Computed values

| compound | symmetry | case | method | remark | density of states N(E) averaged over approximately EF ± 0.4 eV [states/eV per atom] |
|---|---|---|---|---|---|
| orthorhombic Ni₂RuCo₂Si₁₀ | Imm2, orthorhombic | - | optB88-vdW | - | 0.306 |
| Ni3Sn2 | Pnma | - | PBE | - | 0.584 |
| Hf3Ru3As2P | P3 | Si substituting for As (next to 3 Hf and 6 Ru), 1 in 6 | PBE | - | 0.493 |
| hexagonal MoNbS₂Se₂ | P6̄m2, hexagonal | - | LDA | doubtful | 0.432 |
| trigonal Al₂SrSi₂ | P3̄m1, trigonal | Zn atom occupying an Al lattice site (Zn(Al)), 1 in 12 | PBEsol | - | 0.186 |
| rock-salt indium(III) nitride | Fm3̄m, cubic | neutral In vacancy (V(In)), 32-atom cell | PBE | doubtful | 0.387 |
| cubic InNi₂Ti | Fm3̄m, cubic | - | LDA | - | 0.806 |
| trigonal MoNbC₂ | P3̄m1, trigonal | neutral Nb vacancy (V(Nb)), 36-atom cell | rev-vdW-DF2 | - | 0.586 |